Simulation summary

Task: estimate the r2SCAN on HSE06 geometries result for Re on Ga's site in InGaZnO4 [P2/m] (Ga and Zn ordered in rows, charge +3, spin 1/2, about Cs symmetry, nucleus: O with 1 Re at 1.87 Å and 3 In at 2.34 to 2.38 Å, 1.87 Å from the atom with the most spin).
Answer: quadrupole coupling eQVzz/h of ¹⁷O 2.41 MHz and net spin on the atom (in its Voronoi cell) 0.084 electrons